| Formula | Symmetry | System | Functional | Result |
|---|---|---|---|---|
| chromium selenide bromide | C2/m | spiral magnetic structure, 120° turn angle | r²SCAN+rVV10 | largest spin moment on one atom 2.828 μB; energy relative to the parallel start 71.83 meV per Cr atom |
| Cr₄HfTi | Pmma | -3% [100] uniaxial strain | PBEsol | volume 13.5 Å³ per atom |